Simulation summary

[PBEsol on rescaled r²SCAN geometries] Mo (Im-3m), free-standing 1.18 nm thick (111) film, 13 atomic layers, with 5.8 N atoms/nm² adsorbed in an ordered layer on the top face, 300 K, current along [10-1] (remark: not checked against measurements): ballistic electrical conductance per unit width with a rigid -0.2 eV shift of the Fermi level = 8.35 G₀/nm, ballistic electrical conductance per unit width with a rigid -0.1 eV shift of the Fermi level = 8.38 G₀/nm, ballistic electrical conductance per unit width with a rigid +0.1 eV shift of the Fermi level = 5.41 G₀/nm, ballistic electrical conductance per unit width with a rigid +0.2 eV shift of the Fermi level = 5.38 G₀/nm
[r2SCAN] RhSi (Pnma), free-standing 0.77 nm thick (010) film, 5 atomic layers, 300 K, current along [100] (remark: not checked against measurements; magnetic here, unlike the bulk, perhaps spuriously; functionals differ widely on its moments): width-normalised Sharvin conductance GSh/W = 2.61 G₀/nm, ballistic conductance per unit cross-sectional area = 0.262 ×10¹⁵ S/m², ballistic conductance per unit area relative to bulk = 2.24, fraction of bulk conductivity at the same constant scattering time = 3.75, relative contribution of the majority spin channel to the total ballistic conductance = 33 %